| formula | symmetry | case | theory | remark | result |
|---|---|---|---|---|---|
| SiCl3OC(CH3)(CHC(CH3)(O)) adsorbed on Ru/Si-terminated CsCl-type RuSi(110) | - | - | r2SCAN+rVV10//rev-vdW-DF2 | the same calculation in rev-vdW-DF2 missed its lab check; a lower, chelated state may have been missed | surface binding energy of the adsorbate, E_b (negative if bound) -1.23 eV; E_f vs. CH4(g), H2O(g), SiH4(g), HCl(g) and H2(g) 1.80 eV |
| the reactant complex of the gas-phase reaction MoOCl4 + cyclo[OSiH2OSiH2OSiH2] → MoO(OSiH2OSiH2OSiH2Cl)Cl3 | - | singlet; second reactant: a molecular model of a siloxane ring of three Si; surface modeled: silica | PBE0-D3(BJ)//ωB97X-D3(BJ) | not checked against measurements | H − H(separated reactants) at 298 K -37.2 kJ mol⁻¹ |
| amorphous InGaZnO4 with 6.9 OH per nm² | - | reaction O-H* + Hf(NMe2)4 → O-Hf(NMe2)3* + HNMe2 (Hf(NMe2)4 = tetrakis(dimethylamido)hafnium) at a full inhibitor layer of (dimethylamino)trimethylsilane (bound by SiMe3(NMe2) + H* → SiC3H9* + C2H7N; 3.4 per nm²), 1.16 nm² cell | r2SCAN+rVV10 | a surface atom is drawn up, over an unknown barrier; an unconfirmed saddle; one patch of a glass that a learned potential made; the slab has a lower form | Bader charge of the reacting O atom at the transition state -1.28 e; Bader charge of the reacting H atom at the transition state 0.55 e; Bader charge of the reacting Hf atom at the transition state 2.44 e; Bader charge of the reacting N atom at the transition state -1.23 e |
| Si2N2O | Cmc21 | vacancy of N, charge -2, spin 1/2, about C1 symmetry, nucleus: N with 3 Si at 1.68 to 1.88 Å, 1.88 Å from the atom with the most spin | r2SCAN on HSE06 geometries | - | ¹⁴N nuclear quadrupole coupling constant -1.83 MHz; Voronoi spin population of the atom 0.050 electrons |
| a-SiN:H with 20 at.% H (Si44N62H26 model) | - | reaction Si-H + H2 → Si-H + H2 of one molecule with one Si-H bond, at one 1.47 Å bond picked for a low product, with the attacked Si bonded to 1 H and 3 N, and the leaving H to 1 Si, in the product | r2SCAN+rVV10 | the glass is a bond-switching model | Si–H attack distance (target atom to the attacking atom of the molecule) 1.47 angstrom |
| clean W(110) surface | - | Mo(CO)6 adsorbed on a full inhibitor layer of methanesulfonic acid (bound by MeSO3H → CH3SO3* + ½ H2; 6.1 per nm²), less one molecule per cell,, 1.48 nm² of surface per supercell | transition-state theory on r2SCAN+rVV10 | not checked against measurements; the reference layer relaxed to a lower form; with estimated vibrations | log10(k_des/s⁻¹) for molecular desorption at 150 °C 12.9 |
| solid Al2(C7H10F6NO2)2(Me)4 (C7H10F6NO2 has SMILES COCCNCC([O-])(C(F)(F)F)C(F)(F)F) | - | molecular solid, space group: P21/c, formula units per primitive cell: 2, packing: hypothetical, from the In analog | r2SCAN+rVV10//rev-vdW-DF2 | the same calculation in rev-vdW-DF2 missed its lab check on differences between like compounds; melting and decomposition are ignored | log10 of the vapor pressure in Pa at 0 °C -4.0; log10 of the vapor pressure in Pa at 25 °C -2.1; log10 of the vapor pressure in Pa at 50 °C -0.5; log10 of the vapor pressure in Pa at 100 °C 2.0; equilibrium sublimation temperature at p = 1 Torr 376 K |
| Cl substituting for Si at the coincidence interface of C54 TiSi2(001) with Si-terminated 3C-SiC(111) | - | one solute atom per 0.59 nm², matched at 3:7 surface cells, rotated by 10.7°, SiC strained by 1.6% and 1%, with a the shortest axis and c the longest | RPBE | not checked against measurements; an idealized interface, with no sites tried inside the SiC | lowest segregation energy, referenced to a substitutional site in bulk TiSi2 (negative values favour segregation) -1.21 eV |
| reaction Rh(C2H4)2(Cp)* → Rh(C2H4)(Cp)* + C2H4* on Rh(111) precovered with 1.3 (Cp) per nm² | - | slab area 1.57 × 10⁻¹⁴ cm² per cell | harmonic transition-state theory on rev-vdW-DF2 | this method missed its lab check on clean surfaces' barriers; any barrier to entering the layer is left out; may be too fast, as any rise to the separated fragments isn't counted | log10(s_r) at 300 °C, with s_r the reactive sticking coefficient without blocking by the layer -1.8 |
| Ti + Mo system (two neutral atoms in free space) | - | lowest-lying state found, measured from the free-atom dissociation limit | scalar-relativistic MP2 | not checked against measurements | interatomic potential energy U(r) at r = 0.35 Å 4305.4 eV; interatomic potential energy U(r) at r = 0.4 Å 2982.1 eV; interatomic potential energy U(r) at r = 0.45 Å 2140.3 eV; interatomic potential energy U(r) at r = 0.5 Å 1572.8 eV; interatomic potential energy U(r) at r = 0.6 Å 895.0 eV; interatomic potential energy U(r) at r = 0.7 Å 523.0 eV |
| hexagonal Pt3Tl2 | P6_3/mmc, #194 | relaxed using the r2SCAN functional | r²SCAN | - | areal ballistic conductance for transport normal to the (0001) plane 0.0808 ×10¹⁵ S/m²; areal ballistic conductance for transport normal to the (10-10) plane 0.0929 ×10¹⁵ S/m²; areal ballistic conductance for transport normal to the (11-20) plane 0.0951 ×10¹⁵ S/m²; areal ballistic conductance for transport normal to the (10-11) plane 0.0984 ×10¹⁵ S/m² |
| Al(C2H5)I2 adsorbed on Al-terminated Al3Ta(110) | - | - | rev-vdW-DF2 | this method missed its lab check on binding energies | ΔG of adsorption at 200 °C and a pressure of 10 Pa, harmonic adsorbate model -0.82 eV; ΔG of adsorption at 300 °C and a pressure of 10 Pa, harmonic adsorbate model -0.53 eV; ΔG of adsorption at 400 °C and a pressure of 10 Pa, harmonic adsorbate model -0.25 eV |
| Co(tmeda)(C2H5)Cl adsorbed on Al/Co-terminated CoAl(110) | - | tmeda: tetramethylethylenediamine | optB88-vdW//rev-vdW-DF2 | the same calculation in rev-vdW-DF2 missed its lab check; the program warned about an electronic state; some starts fell apart, so it may be short-lived | E_form (ref. Co(s), CH4(g), NH3(g), HCl(g), H2(g)) 5.43 eV |
| HfO2 on (001) silicon | - | Si atom (bonded to 1 O at 1.70 Å and 2 Si at 2.38 to 2.39 Å; 0.0 Å from the defect's centre; 0.3 Å into the Si from the interface) at a Si dangling bond (backed by two Si and one O) (charge -1; 0.3 Å into the Si from the interface) in a stack | PBEsol ΔSCF on HSE06 geometries | atoms' shifts narrowly missed their lab check; one small model of the interface; the frozen core made Si's shifts 12% too large in test molecules | change in the same atom's Si 2p binding energy on introducing the defect -1.20 eV; initial-state contribution to the Si 2p core-level shift relative to the same atom without the defect -0.83 eV; final-state contribution to the Si 2p core-level shift relative to the same atom without the defect -0.37 eV |
| BH2Cl(ads) on Ir(111) | - | - | rev-vdW-DF2 | - | shortest B-Ir distance (adsorbate B, surface Ir) 2.15 angstrom; shortest H-Ir distance (adsorbate H, surface Ir) 1.66 angstrom; shortest Cl-Ir distance (adsorbate Cl, surface Ir) 2.44 angstrom; max. B-H bond length (adsorbate) 1.52 angstrom; d(B–Cl) in the adsorbate 1.94 angstrom |
| a free-standing (210) film of 11 cation layers cut from rock salt (Fm-3m) MgO | - | bare | one-shot HSE06 on r2SCAN+rVV10 orbitals and geometries | not checked against measurements; the k-mesh can miss a band edge | ionisation energy (mean of both faces) 6.40 eV; E_vac − E_CBM averaged over both faces 1.68 eV; calculated bandgap energy (counting any surface states) 4.7 eV |
| Cu adatom on porous free-standing graphene lacking one six-atom ring, with 6 in-plane O atoms taking the place of the rim atoms | - | - | r2SCAN+rVV10 | this method missed its lab check | maximum binding energy over all sites, relative to the free atom (positive = bound) 0.66 eV; saddle-point energy for permeation relative to the free atom -0.23 eV; lowest-energy-site energy with respect to bulk copper 3.47 eV; transition-state energy for passing through the sheet, relative to bulk Cu 3.90 eV; most favorable site energy, adatom on the perfect sheet as reference -0.04 eV; energy at the through-sheet saddle point with respect to an adatom on the defect-free sheet 0.39 eV |
| the intermediate in the aqueous cleavage of the Si-N bond of Si(NH2)3-NHCH3 (a cluster model of SiCN) by HF | - | 3 further explicit waters, etchant at 1 mol/L, associative path; at this point: adduct | B3LYP-D4/C-PCM | - | Si-N bond distance (bond to the leaving group) 2.044 angstrom; Si-F bond length (entering group) 1.714 angstrom; ∠(new ligand–central atom–leaving group) 179 deg |
| dissociative electron capture by gaseous SbOF2 to give SbOF + F⁻ | - | - | PBE0-D3(BJ)//ωB97X-D3(BJ) | not checked against measurements | 0 K thermochemical limit for the reaction -0.17 eV |
| an isolated pair of neutral Ti and Cr atoms | - | lowest electronic state found, classical scattering by the repulsive part of the potential, by centre-of-mass energy | scalar-relativistic r2SCAN | not checked against measurements | σ_MT(E = 100 eV) 2.84 Å²; σ_MT(E = 300 eV) 1.78 Å²; σ_MT(E = 1000 eV) 0.979 Å²; σ_MT(E = 3000 eV) 0.478 Å² |
| AlN | - | Hf_{Al} center, energetically preferred configuration in each charge state | HSE | not checked against measurements | algebraically smallest eigenvalue of P_ij, the elastic dipole tensor, in the +1 charge state with E_F at the valence-band edge (positive if the crystal expands) 9.1 eV; middle principal elastic dipole moment at charge +1, Fermi level at VBM (sign convention: positive expands the crystal) 9.1 eV; largest principal value of the elastic dipole tensor in charge state +1 with the Fermi level at the VBM (positive for lattice expansion) 12.8 eV |
| gas-phase ion-pair formation e⁻ + Sn(OH)(OiPr) → Sn(OH)⁻ + OiPr⁺ (rearranged) + e⁻ | - | - | CCSD(T)//ωB97X-D3(BJ) | not checked against measurements | 0 K thermochemical limit for the reaction 8.51 eV |
| interstitial O inside the layer in free-standing monolayer 2H-WSe2 | - | - | dielectric-dependent range-separated hybrid r2SCAN | a charge is only barely stable; such values missed their lab check | (0/−) thermodynamic transition level above the valence band edge 2.54 eV; (0/−) thermodynamic transition level below the conduction band edge 0.04 eV; ε(0/-1) − E_vac -3.23 eV |
| Si(111) with 100% of its topmost atoms present as Si–H (one H each) | - | band of the symmetric Hf-Cl stretch of Cl bonded to Hf (one mode per cell) at the reacting site after the step Si-H* + HfCl4 → Si-HfCl3* + HCl, computational cell 1.2 nm² in area | GGA-PBEsol | not checked against measurements; the product may have lower forms; rough, from few k-points | integrated IR absorption intensity per cell, summed over both in-plane polarisations 0.0 km/mol |
| monoclinic HfO2 | P21/c | La on Hf's site, net spin 1 μB at charge 0 and 0 μB at charge -1 | r²SCAN | such barriers missed their lab check, and real ones can be far lower | electron capture barrier E_b (classical, CCD, initial charge state q = 0) 1.38 eV |
| neutral hydrolysis of the Si(OH)2-Si backbond in water on an edge of the H-capped Si10 cage model of Si(100) | - | model with 3 extra explicit waters, reacting directly in pure water without forming an adduct | ωB97M-V/SMD//B3LYP-D4 | this method missed its lab check | ΔE‡_elec(gas) contribution to ΔG‡ (25 °C) 53.8 kJ mol⁻¹; continuum solvation contribution to ΔG‡ at 25 °C -28.4 kJ mol⁻¹; vibrational zero-point term in the activation Gibbs energy at T = 25 °C -3.9 kJ mol⁻¹; thermal enthalpy contribution to the Gibbs free energy of activation at 25 °C -0.2 kJ mol⁻¹; ΔG‡ − ΔH‡ at 25 °C (entropic term, −TΔS‡) 44.9 kJ mol⁻¹ |
| trivalent silicon defect (neighbors: 2 Ge + 1 O) near the interface of Si-lattice-matched strained Si0.75Ge0.25(001) with a HfO2-on-SiO2 dielectric | - | 0.4 Å into the Si0.75Ge0.25 from interface 4, the lower (001) face of Si0.75Ge0.25 against SiO2, total charge 0, reaction: Si-H + HF → Si-F + H2 | HSE | one path at one site in one model; an end point may not be fully relaxed; not checked against measurements | energy of the activated complex (ref. charge-neutral passivated site alone and free HF) 1.30 eV; reaction energy for infinitely separated reactants and products -1.17 eV |
| alpha-TeO2 | P41212 | interstitial Ti | DD-RSH-CAM | this charge state isn't settled | nearest-neighbour Ti–O distance, charge state +4 1.71 angstrom; nearest-neighbour Ti–O distance, charge state +2 1.78 angstrom; nearest-neighbour Ti–O distance, charge state 0 1.75 angstrom |
| ionizing collision of an electron with a free CrOF4 molecule producing CrOF3 + F⁺ + 2e | - | - | ωB97M-V//ωB97X-D3(BJ) | not checked against measurements; the double hybrid and the other functionals disagree | 0 K thermochemical limit for the reaction 18.79 eV |
| interstitial O2 in a-InGaZnO with In:Ga:Zn = 2:1:3 | - | at a site beside a void where it rests at charge 0 as a triplet O2 molecule, with O bonded to Zn at 2.29 Å, and O bonded to In at 2.55 Å | HSE06 (relaxed in HSE06) | a learned potential made the glass; not checked against measurements, and a related check on crystals missed; one site in one model | (0/−) thermodynamic transition level below the conduction band edge 1.13 eV |
| H at an interstitial site in amorphous In-Ga-Zn oxide (In:Ga:Zn = 1:3:2 at. ratio) | - | mean value over the sites | HSE06 + transition-state theory with r2SCAN prefactors | a learned potential made the glass; not checked against measurements; in r2SCAN it would probably ionise first at some sites; a larger cell would probably lower r2SCAN's barrier at some sites | order of magnitude (log10) of the per-second rate of the lowest-barrier hop from H on metal to hydroxyl at 100 °C, charge -1 -0.8; order of magnitude (log10) of the per-second rate of the lowest-barrier hop from H on metal to hydroxyl at 250 °C, charge -1 3.1; order of magnitude (log10) of the per-second rate of the lowest-barrier hop from H on metal to hydroxyl at 400 °C, charge -1 5.3 |
| Ca-doped m-HfO2 (P21/c), 3.12 cat% Ca, with 1.56% compensating O vacancies | - | epitaxially strained to the (111) plane of the polar phase at -2% biaxial strain, in its own lowest-energy orientation, single Hf31CaO63 SQS | HSE06 on r2SCAN+rVV10 geometries | not checked against measurements; the monoclinic phase is strongly distorted | film energy relative to the polar orthorhombic phase (Pca2_1) film -16.8 meV per formula unit |